gallium monoarsenide, defect pair of an arsenic vacancy and a gallium vacancy, charge +1, spin 1/2, about Cs symmetry, nucleus: Ga with 4 As at 2.41 to 2.51 Å, 4.6 Å from the atom with the most spin, mean of 2 alike
functional: PBEsol on HSE06 geometries
remark: sensitive to the k-mesh; rough, as it's sensitive to the k-mesh; the isotropic part lacks core polarization
Fermi contact term for ⁶⁹Ga: -10.7 MHz
dipolar hyperfine coupling T(⁶⁹Ga) (A∥ = A$_{iso}$ + 2T): -0.36 MHz

bare Co(0001) surface, reaction Ru(EtCp)2 → C14H17Ru* + H* (by C-H scission; Ru(EtCp)2 = bis(ethylcyclopentadienyl)ruthenium) at a full inhibitor layer of acetylacetone (enol) (bound by Hacac → C5H7O2* + ½ H2; 2.7 per nm²), less one molecule per cell,, in-plane cell area 1.47 nm²
functional: rev-vdW-DF2//r2SCAN+rVV10
remark: not checked against measurements; the inhibitors move aside, over an unknown barrier
final-state energy with products adsorbed, relative to reactants at infinite separation: -0.56 eV

orthorhombic (oIII, Pca2_1) Hf$_{0.75}$Zr$_{0.25}$O$_{2}$ with 4.69% of its oxygen sites left vacant without charge compensation, unstressed, disorder represented by a single Hf$_{24}$Zr$_{8}$O$_{61}$ quasirandom cell
functional: HSE06 on r2SCAN+rVV10 geometries
remark: not checked against measurements
calculated VBM–CBM gap (counting any defect levels): 1.73 eV

thermal ALD of Ni2Si on Ni-terminated δ-Ni2Si(100) (axes b < a < c) from Ni(PF3)4, then SiHCl3, then H2, doses: 10 Pa for 2 s then 100 Pa for 10 s then 100 Pa for 10 s, with 5 s purges
functional: a mean-field microkinetic model on optB88-vdW//rev-vdW-DF2 (worse than guessing on published processes)
remark: this model missed its lab check; growth from the precursor alone may be false; self-limited growth; growth that counts as self-limited may still rise with the dose
net Ni gain per ALD cycle at a substrate temperature of 400 °C: 1.0 atoms/nm²
net Si gain per ALD cycle at a substrate temperature of 400 °C: 0.51 atoms/nm²

Si(100)-(2×1), with one F on each dimer atom, N atom (bonded to 2 H and N; donating an H bond to F) of intact adsorbed N2H4, coverage 0.85 per nm²
functional: r2SCAN+rVV10
N-H bond distance: 1.02 angstrom
N–N bond length: 1.44 angstrom
d(H···F) of the donated H-bond: 2.17 angstrom
Δz above the uppermost heavy atom of the adsorbate-free surface: -0.2 angstrom

aminated monoclinic HfO$_{2}$(001) surface carrying 3.8 μ-NH$_{2}$ and 3.8 μ-OH groups per nm², etch step *Hf + *NH2 + HCl(g) → *Hf-Cl + NH3(g) (HCl turning NH2 into NH3), 1.06 nm² slab cell
functional: RPBE//r2SCAN+rVV10
remark: not checked against measurements; the surface is metastable, as it has a lower form
binding energy of the reactant on the surface before reaction (negative if bound): 0.03 eV
ΔE$_{rxn}$ (separated reactants → separated products): -0.60 eV
reaction energy from the separated reactants to the separated products, at the best site found: -0.58 eV
energy of reaction from the isolated reactants to the adsorbed products, without desorption: -0.88 eV

zinc-blende SiGe, hydrogen at an interstitial site, an ordered alloy, charge +1, C3v symmetry, local vibrational mode: the 2nd highest of 3, mostly of atoms other than the defect's H, in a phonon gap
functional: r2SCAN
remark: its lab check passed, but had no case like this
wave number within the harmonic approximation: 330 cm-1
harmonic LVM frequency ω after D-for-H substitution at the defect: 328 cm-1
ω$_{harm}$ (²⁸Si → ³⁰Si at one Si 1.56 Å from defect H): 323 cm-1

gallium mononitride, zinc on the gallium site, -1 charge state, 1 × 10²⁰ defects per cm³, excluding scattering by free carriers, isotropic average
functional: r2SCAN + T-matrix and Boltzmann transport
remark: this method missed its lab check on dopants that give free carriers; the defect's scattering is probably a little low
κ$_{L}$ at 200 K: 304 W m-1 K-1
κ$_{L}$ at 400 K: 138 W m-1 K-1
κ$_{L}$ at 600 K: 90.6 W m-1 K-1

titanium(III) nitride (No. 225), [1$\bar{1}$0] shear on (110) at fixed hydrostatic p = 4 GPa, other σ$_{ij}$ relaxed, σ and ε taken with respect to the unsheared state at p
functional: r2SCAN
remark: past the first instability in r2SCAN
interatomic distance of the most elongated Ti-N neighbor pair at 14% applied shear strain: 2.292 angstrom
interatomic distance of the most elongated Ti-N neighbor pair at 17.5% applied shear strain: 2.350 angstrom
interatomic distance of the most elongated Ti-N neighbor pair at 21% applied shear strain: 2.410 angstrom
interatomic distance of the most elongated Ti-N neighbor pair at 24.5% applied shear strain: 2.472 angstrom
interatomic distance of the most elongated Ti-N neighbor pair at 28% applied shear strain: 2.535 angstrom

dried amorphous SiO$_{2}$ surface with strained, exposed Si and a free OH density of 1.4 nm⁻², C atom (bonded to H, O and C) of intact adsorbed butanal, surface coverage 0.69 nm⁻²
functional: r2SCAN ΔSCF on r2SCAN+rVV10 geometries
remark: its lab check passed, but had no case like this; one small patch, and a learned potential made the glass; the surface is metastable, as it has a lower form; at best metastable, as a reacted form is lower; less sure, as electrons probably drifted into a level that the hole pulls down
C 1s binding energy (referenced to the vacuum level of the adsorbate-free surface, calibrated to one measured line): 294.49 eV

extra molybdenum atom in phosphosilicate glass with a 1:8 P-to-Si ratio, net charge 0, mean of the cells
functional: r2SCAN
remark: not checked against measurements; the glass is a bond-switching model; a lower path may be missing; an electronic state is unsure; a saddle is unconfirmed
E$_{m}$ for migration 10 Å away from the lowest-energy site: 3.92 eV

regular germanium-germanium bond near the interface of GeO$_{2}$ on Ge(001), 1.1 Å into the Ge from interface 1, total charge 0, reaction: Ge-Ge + H2 → Ge-H + H-Ge
functional: r2SCAN + transition-state theory with a kT/h prefactor
remark: one path at one site in one model; the reactants have a lower arrangement; not checked against measurements
log10 k$_{f}$ (k$_{f}$ in s⁻¹, ZPE-corrected) at 125 °C: -12.8
log10 k$_{f}$ (k$_{f}$ in s⁻¹, ZPE-corrected) at 400 °C: -2.0